{"compound": "monoclinic zirconia", "system": "Mg–vacancy defect pair (Mg_Zr–Vac_O), charge -1, spin 1/2, on the O site with 3 Zr at a mean 2.09 Å, about C1 symmetry, nucleus: Zr with 6 O at 2.04 to 2.26 Å, with the most spin", "method": "DD-PBE0 on HSE06 geometries", "remark": "hardly checked against measurements for such a metal; the orbital term is left out, and may be large; the isotropic part lacks core polarization", "anisotropic component (A∥ − A_iso)/2 of the ⁹¹Zr hyperfine tensor [MHz]": -15.9}